First-principles data

- (010)-oriented MgBeCd$_{2}$Te$_{4}$ surface (Cm), 11.0 Å film: r2SCAN E$_{vac}$ − E$_{CBM}$ 3.4 eV